formula  system  theory  shortest hydrogen bond (O-H···O, from the surface's H to the acceptor) [Å]  largest change in C-O bond length on adsorption [Å]  largest change in Co-O bond length on adsorption [Å]  largest change in C-C bond length on adsorption [Å]
Co(acac)2 adsorbed on α-cristobalite SiO2(101) with 4.9 single silanols per nm²  0.61 intact molecules per nm²  r2SCAN+rVV10  1.65  0.021  0.020  -0.011